Calculated properties

| Compound | Symmetry | Functional | Remark | Result |
|---|---|---|---|---|
| NbSc2C2 | R-3m, rhombohedral | r2SCAN | - | rigidity modulus 46.4 GPa; E 124 GPa; Poisson's ratio 0.34; ρ 4.66 g/cm3; bulk modulus B 126 GPa; universal anisotropy index A^U 21 |
| LiScNiSn | F-43m | r2SCAN | - | average volume of lithium atoms by Bader partitioning 3.2 Å3; average volume of scandium atoms by Bader partitioning 11.8 Å3; average volume of nickel atoms by Bader partitioning 19.3 Å3; average volume of tin atoms by Bader partitioning 27.8 Å3 |
| NbSiTe | P4/nmm, tetragonal | r2SCAN+rVV10 | metallic, and in good metals electrons carry most of the heat | B/G 1.66; vl 4.06 km s⁻¹; S-wave velocity VS 2.35 km s⁻¹; average sound velocity 2.61 km s⁻¹; Debye temperature θD 281 K; κL,min 0.64 W/(m K) |
| SnHgCu2S4 | Pmn21, orthorhombic | r2SCAN | - | mean Bader charge on copper atoms 0.55 e; mean Bader charge on mercury atoms 0.57 e; mean Bader charge on tin atoms 1.51 e; mean Bader charge on sulfur atoms -0.80 e |